First-principles data

We ran ωB97M-V/SMD//B3LYP-D4 on the Si–O bond-breaking reaction of the SiO₂ model cluster Si(OSiH₃)₂F-OSiH₃ with HF and H₃PO₄ in water (3 more waters included explicitly, 1 mol dm⁻³ etchant with its components already associated, proceeds associatively) (remark: this method missed its lab check) and found that its Gibbs free energy of association of the separated reactants into the reactant complex at 25 °C is 31.3 kJ mol⁻¹, its ΔG_TS1 referenced to the separate reactants (Si–F bond making and H transfer, T = 25 °C) is 60.0 kJ mol⁻¹, its relative Gibbs energy of intermediate 1 (adduct, 25 °C, separated reactants = 0) is 43.2 kJ mol⁻¹, its relative free energy at 25 °C of the adduct formed as the second intermediate, with the sum of the isolated reactants set to zero is 48.3 kJ mol⁻¹, its ΔG(separated reactants → Si-O cleavage TS3) at 25 °C is 53.9 kJ mol⁻¹ and its ΔG of the product complex vs. separated reactants (25 °C) is 34.2 kJ mol⁻¹.
When the aqueous cleavage of the Ge-O bond of Ge(OH)2F-OSiH3 (a cluster model of SiGe's oxide) by H2O2 (keeping its O-O bond) (3 additional explicit water molecules, 1 M etchant, associative mechanism) is calculated with ωB97M-V/SMD//B3LYP-D4 (remark: this method missed its lab check), the Gibbs free energy of association of the separated reactants into the reactant complex at 25 °C is 22.0 kJ mol⁻¹, the ΔG_TS1 referenced to the separate reactants (Ge–O bond making and H transfer, T = 25 °C) is 33.3 kJ mol⁻¹, the relative Gibbs energy of intermediate 1 (adduct, 25 °C, separated reactants = 0) is 25.8 kJ mol⁻¹, the Gibbs free energy of the second transition state (H transfer) relative to the separated reactants at 25 °C is 40.2 kJ mol⁻¹, the relative free energy at 25 °C of the adduct formed as the second intermediate, with the sum of the isolated reactants set to zero is 38.8 kJ mol⁻¹ and the ΔG(separated reactants → Ge-O cleavage TS3) at 25 °C is 51.8 kJ mol⁻¹.
We ran ωB97M-V/C-PCM//B3LYP-D4 on the aqueous cleavage of the Ge-Ge bond of GeH3-GeH3 (a cluster model of germanium) by HF2⁻ (adduct-free direct pathway, 1 M etchant, 3 added explicit waters) (remark: this method missed its lab check) and found that its Gibbs free energy of association of the separated reactants into the reactant complex at 25 °C is 39.6 kJ mol⁻¹, its relative Gibbs energy ΔG of the intermediate (bond cleaved, incoming group bound to the central atom, 25 °C, separated reactants as zero) is 145.1 kJ mol⁻¹ and its ΔG of the product complex vs. separated reactants (25 °C) is 30.0 kJ mol⁻¹.
When the aqueous reaction Zr(OH)₃-OSi(OH)₃ + F⁻ (Zr–O cleavage, Zr silicate cluster model) (1 M etchant, 3 more waters treated explicitly, bond from the metal to the incoming group forms first) is calculated with PBE0-D3(BJ)/SMD//B3LYP-D4 (remark: this method missed its lab check; includes the metal's uptake of water; the metal may hold too few waters; forms with a further bridge, which can be much lower, were left out), the Gibbs free energy of association of the separated reactants into the reactant complex at 25 °C is -29.4 kJ mol⁻¹, the free energy of the Zr–F bond-forming transition state TS1 relative to the isolated reactants at 25 °C is 3.3 kJ mol⁻¹, the Gibbs free energy at 25 °C of intermediate Int1 (after the metal binds a new ligand other than water, before bond cleavage) referenced to the infinitely separated reactants is -50.1 kJ mol⁻¹, the Gibbs energy ΔG at 25 °C of transition state 2 (2 hydrogen transfers) referenced to infinitely separated reactants is -16.9 kJ mol⁻¹, the relative Gibbs energy ΔG of INT2 (bond uncleaved, incoming non-water group bound to the metal, 25 °C, separated reactants as zero) is -23.6 kJ mol⁻¹ and the ΔG(separated reactants → Zr-O cleavage TS3) at 25 °C is -7.6 kJ mol⁻¹.
We ran PBE0-D3(BJ)/SMD//B3LYP-D4 on Si nitride Si-N scission by H₃PO₄ (Si(OH)₃-NHSi(OH)₃ cluster, aqueous phase) (3 additional explicit water molecules, 1 M etchant, associative mechanism) (remark: this method missed its lab check) and found that its Gibbs free energy of association of the separated reactants into the reactant complex at 25 °C is 9.8 kJ mol⁻¹, its free energy of the Si–O bond-forming transition state TS1 relative to the isolated reactants at 25 °C is 34.1 kJ mol⁻¹, its ΔG(INT) vs. separated reactants (adduct, 25 °C) is 9.5 kJ mol⁻¹, its Gibbs energy at 25 °C of the second transition state, where the silicon–nitrogen bond breaks, referenced to infinitely separated reactants is 24.7 kJ mol⁻¹ and its ΔG of the product complex vs. separated reactants (25 °C) is -59.2 kJ mol⁻¹.
When the aqueous cleavage of the Ga-N bond of GaCl2(H2O)-NH2 (a cluster model of GaN) by HF (3 further explicit waters, etchant at 1 mol/L, a path on which the metal first binds the new group) is calculated with ωB97M-V/C-PCM//B3LYP-D4 (remark: this method missed its lab check; includes the metal's uptake of water; the metal may hold too few waters), the Gibbs free energy of association of the separated reactants into the reactant complex at 25 °C is 11.7 kJ mol⁻¹, the ΔG_TS1 referenced to the separate reactants (Ga–F bond making and H transfer, T = 25 °C) is 34.2 kJ mol⁻¹, the G_rel of the intermediate after coordination of a new non-water ligand to the metal and before bond cleavage (25 °C, reference: separated reactants) is -2.7 kJ mol⁻¹, the G(TS2) − G(separated reactants) for Ga–N bond breaking with H transfer at 25 °C is 45.8 kJ mol⁻¹ and the ΔG of the product complex vs. separated reactants (25 °C) is -16.2 kJ mol⁻¹.
When the aqueous cleavage of the Si-C bond of Si(OH)3-CH2NH2 (a cluster model of a low-k film, as made or after a plasma) by water (model with 3 extra explicit waters, reacting associatively in pure water) is calculated with DLPNO-CCSD(T)/CBS//B3LYP-D4 plus ωB97M-V/SMD solvation (remark: this method missed its lab check), the Gibbs free energy of association of the separated reactants into the reactant complex at 25 °C is 6.4 kJ mol⁻¹, the free energy of the Si–O bond-forming transition state TS1 relative to the isolated reactants at 25 °C is 55.5 kJ mol⁻¹, the ΔG(INT) vs. separated reactants (adduct, 25 °C) is 25.3 kJ mol⁻¹, the G(TS2) − ΣG(isolated reactants) for Si–C bond breaking with H transfer at 25 °C is 104.7 kJ mol⁻¹ and the ΔG of the product complex vs. separated reactants (25 °C) is -105.5 kJ mol⁻¹.
We ran LC-ωPBE-D3(BJ)/SMD//B3LYP-D4 on the aqueous cleavage of the Si-O bond of Si(OSi(OH)3)F2-OSi(OH)3 (a cluster model of SiO2) by HF with H3O⁺ (3 further explicit waters, etchant at 1 mol/L, its parts already together, associative path) (remark: this method missed its lab check) and found that its Gibbs free energy of association of the separated reactants into the reactant complex at 25 °C is 18.8 kJ mol⁻¹, its ΔG_TS1 referenced to the separate reactants (Si–F bond making and H transfer, T = 25 °C) is 52.1 kJ mol⁻¹, its relative Gibbs energy of intermediate 1 (adduct, 25 °C, separated reactants = 0) is 26.3 kJ mol⁻¹, its relative free energy at 25 °C of the adduct formed as the second intermediate, with the sum of the isolated reactants set to zero is 44.7 kJ mol⁻¹ and its ΔG of the product complex vs. separated reactants (25 °C) is 31.1 kJ mol⁻¹.
When acid hydrolysis of the Si–N bond in the silicon nitride cluster model Si(OH)₃-NH₂ by H₃O⁺ in aqueous solution (2 additional explicit water molecules, 1 M etchant, associative mechanism) is calculated with LC-ωPBE-D3(BJ)/SMD//B3LYP-D4 (remark: this method missed its lab check), the Gibbs free energy of association of the separated reactants into the reactant complex at 25 °C is -18.7 kJ mol⁻¹, the free energy of the Si–O bond-forming transition state TS1 relative to the isolated reactants at 25 °C is -10.3 kJ mol⁻¹, the ΔG(INT) vs. separated reactants (adduct, 25 °C) is -26.6 kJ mol⁻¹, the G(TS2) − ΣG(isolated reactants) for Si–N bond breaking with 4 H transfers at 25 °C is 9.9 kJ mol⁻¹ and the ΔG of the product complex vs. separated reactants (25 °C) is -82.1 kJ mol⁻¹.
When the aqueous cleavage of the Si-O bond of SiH3-OSiH3 (a cluster model of hydrogen silsesquioxane) by F⁻ (3 further explicit waters, etchant at 1 mol/L, associative path) is calculated with r²SCAN-D4/SMD//B3LYP-D4 (remark: this method missed its lab check), the Gibbs free energy of association of the separated reactants into the reactant complex at 25 °C is 37.1 kJ mol⁻¹, the ΔG(INT) vs. separated reactants (adduct, 25 °C) is 21.7 kJ mol⁻¹ and the ΔG of the product complex vs. separated reactants (25 °C) is 37.7 kJ mol⁻¹.
We ran ωB97M-V/C-PCM//B3LYP-D4 on the aqueous cleavage of the Zn-O bond of Zn(OH)(H2O)2-OIn(OH)2(H2O) (a cluster model of an oxide of In, Ga, Zn or Sn, such as IGZO or ITO) by water (pure-water hydrolysis, 3 explicit water molecules added) (remark: this method missed its lab check; includes the metal's uptake of water; the metal may hold too few waters; forms with a further bridge, which can be much lower, were left out) and found that its Gibbs free energy of association of the separated reactants into the reactant complex at 25 °C is -15.6 kJ mol⁻¹, its Gibbs free energy of activation for Zn–O bond cleavage at 25 °C relative to the separated reactants is 29.8 kJ mol⁻¹ and its ΔG of the product complex vs. separated reactants (25 °C) is 7.7 kJ mol⁻¹.
When B-O bond cleavage in [B(OH)₃-OH]⁻ by HF in aqueous solution (dissociative reaction path, 1 M etchant, 3 added explicit waters) is calculated with LC-ωPBE-D3(BJ)/SMD//B3LYP-D4 (remark: this method missed its lab check), the Gibbs free energy of association of the separated reactants into the reactant complex at 25 °C is 5.9 kJ mol⁻¹, the Gibbs energy of the first transition state relative to the separated reactants (B-O breaks, 25 °C) is 14.7 kJ/mol, the Gibbs free energy of the intermediate (bond cleaved, nothing in its place) relative to the separated reactants at 25 °C is -22.0 kJ mol⁻¹, the ΔG of TS2 vs. separated reactants (B–F formation, 25 °C) is 7.1 kJ mol⁻¹ and the ΔG of the product complex vs. separated reactants (25 °C) is -20.7 kJ mol⁻¹.